{"compound": "amorphous Al2O3 with 7.2 OH per nm²", "system": "reaction O-H* + AlMe2(OiPr) → O-AlMe2* + iPrOH (AlMe2(OiPr) = isopropoxodimethylaluminium) at a full inhibitor layer of aniline (bound by aniline + OH* → C6H6N* + H2O; 4.5 per nm²), less one molecule per cell,, 1.11 nm² cell, gas at 10 Pa", "method": "transition-state theory on ωB97M-V//r2SCAN+rVV10", "remark": "not checked against measurements; an unconfirmed saddle; one patch of a glass that a learned potential made; the slab has a lower form; with estimated vibrations", "log10 of the rate constant from the adsorbed state in s⁻¹ at 250 °C": 5.2}
{"compound": "amorphous Si3N4 with 4.3 NH2 and 4.3 NH per nm²", "system": "reaction Ru(dmbd)(CO)3 → Ru(dmbd)(CO)2* + CO (Ru(dmbd)(CO)3 = tricarbonyl(2,3-dimethylbutadiene)ruthenium) at a full inhibitor layer of acetic acid (bound by AcOH + NH2* → C2H3O2* + NH3; 4.3 per nm²), 1.16 nm² cell, gas at 10 Pa", "method": "transition-state theory on rev-vdW-DF2//r2SCAN+rVV10", "remark": "not checked against measurements; a spectator ligand has slipped on or left its metal; its edge-sharing tetrahedra may be unusually reactive; one patch of a glass that a learned potential made; the slab has a lower form; with estimated vibrations", "log10 of the rate constant from the adsorbed state in s⁻¹ at 250 °C": -12.8}
{"compound": "amorphous SiO2 with 4.1 OH per nm²", "system": "reaction O-[C3H9Si]* + MoO2Cl2 → O-MoOCl2(O[C3H9Si])* at a full inhibitor layer of (dimethylamino)trimethylsilane (bound by SiMe3(NMe2) + H* → SiC3H9* + C2H7N; 2.8 per nm²), 1.45 nm² cell, gas at 10 Pa", "method": "transition-state theory on optB88-vdW//r2SCAN+rVV10", "remark": "not checked against measurements; an unconfirmed saddle; one patch of a glass that a learned potential made; the slab has a lower form; with estimated vibrations", "log10 of the rate constant from the adsorbed state in s⁻¹ at 400 °C": 0.9}
{"compound": "amorphous HfO2 surface bearing 6.7 OH groups per nm²", "system": "reaction [C5H13O2Si]* + Ru(tmm)(CO)3 → [C5H13O2Si]Ru(tmm)(CO)2* + CO (Ru(tmm)(CO)3 = tricarbonyl(trimethylenemethane)ruthenium) at a full inhibitor layer of trimethoxy(propyl)silane (bound by Si(nPr)(OMe)3 + H* → SiC5H13O2* + CH4O; 2.5 per nm²), less one molecule per cell,, 10 Pa gas pressure, 1.19 nm² cell", "method": "transition-state theory on HSE06-D3(BJ)//r2SCAN+rVV10", "remark": "not checked against measurements; an unconfirmed saddle; one patch of a glass that a learned potential made; with estimated vibrations", "log10 of the rate constant from the adsorbed state in s⁻¹ at 250 °C": -5.6}
{"compound": "bare Ru(0001)", "system": "reaction [C2H5S]* + Ru(tmm)(CO)3 → [C2H5S]Ru(tmm)(CO)2* + CO (Ru(tmm)(CO)3 = tricarbonyl(trimethylenemethane)ruthenium) at a full inhibitor layer of ethanethiol (bound by EtSH → C2H5S* + ½ H2; 6.3 per nm²), less one molecule per cell,, 1.57 nm² cell, gas at 10 Pa", "method": "transition-state theory on rev-vdW-DF2//r2SCAN+rVV10", "remark": "not checked against measurements; from a constrained structure, not a true saddle; other bonds change too; the top may be a constrained point on the way into the layer; with estimated vibrations", "log10 of the rate constant from the adsorbed state in s⁻¹ at 250 °C": -15.4}
{"compound": "bare W(110) slab", "system": "reaction [CHO2]* + Hf(NMe2)4 → NMe2* + [CHO2]Hf(NMe2)3* (Hf(NMe2)4 = tetrakis(dimethylamido)hafnium) at a full inhibitor layer of HCOOH (bound by HCOOH → CHO2* + ½ H2; 7.4 per nm²), less one molecule per cell,, 10 Pa gas pressure, 1.48 nm² cell", "method": "transition-state theory on optB88-vdW//r2SCAN+rVV10", "remark": "not checked against measurements; an unconfirmed saddle; with estimated vibrations", "log10 of the rate constant from the adsorbed state in s⁻¹ at 250 °C": -10.0}
{"compound": "bare TiN(100)", "system": "reaction InMe3 → C3H8In* + H* (by C-H scission, with the H going to the surface's N; InMe3 = trimethylindium), 1.16 nm² cell, gas at 10 Pa", "method": "transition-state theory on optB88-vdW//r2SCAN+rVV10", "remark": "r2SCAN+rVV10 missed its lab check on sticking probabilities; with estimated vibrations", "log10 of the rate constant from the adsorbed state in s⁻¹ at 250 °C": 1.0}